## BeCdSn2P4 (beryllium cadmium tin phosphide) (I-4), (100) facet, 14.2 Å slab
r²SCAN+rVV10 results
ionization potential (IP): 4.90 eV

## GaAl4P3As2 (Imm2), (100) facet, 7.9 Å slab
PBEsol results
ionization potential (IP): 5.55 eV

## SnSSe (P63mc), two-dimensional crystal, 2 ML
PBE+D3(BJ) results
remark: doubtful
ionization potential (IP): 6.33 eV

## SnGe4STe4 (R3m), (11-20) surface, 8.4 Å film
PBE results
ionization potential (IP): 4.76 eV